Computed values

Q: What does r2SCAN give for Al2Cu2Ba3F16 (space group P21)?
A: The magnetic moment is 0.00 Bohr magnetons per atom.

Task: estimate the r2SCAN result for PuSc2MnO8 (space group Cmmm).
Answer: magnetic moment 0.42 Bohr magnetons per atom

Q: What does r2SCAN give for MnV2Ti2 (space group I4/mmm)?
A: The magnetic moment is 0.00 Bohr magnetons per atom.

Task: estimate the r²SCAN+U result for MnCoLiO4 (space group Imma).
Answer: magnetic moment 0.00 Bohr magnetons per atom

Q: What does r²SCAN+rVV10 give for CdCuCsCl6 (space group P312)?
A: The magnetic moment is 0.00 Bohr magnetons per atom.

Task: estimate the r2SCAN result for Ga2MnCr3 (space group P4mm).
Answer: magnetic moment 0.09 Bohr magnetons per atom

Task: estimate the r2SCAN result for InPt12Mn3 (space group P4/mmm).
Answer: magnetic moment 0.87 Bohr magnetons per atom

Q: What does r2SCAN give for FeRh2Si (space group Cmcm)?
A: The magnetic moment is 1.01 Bohr magnetons per atom.